DFT results

HISS predicts that one F atom replacing one O atom in amorphous In-Ga-Zn oxide (In:Ga:Zn atomic ratio 1:3:6) (remark: a learned potential made the glass; not checked against measurements; a lower hop is often missed; one hop doesn't show how mobile it is) has a standard deviation over sites of the lowest single-hop barrier (charge +1, F moves to another place) of 0.63 eV.

ωB97X-D3(BJ) gives the transition state for the protolysis reaction RhF6 + HN(CH3)2 → Rh(N(CH3)2)F5 + HF in the gas phase (quartet surface) a H-F distance (forming bond) of 0.97 Å and a H-F Mayer bond order (forming bond) of 0.87.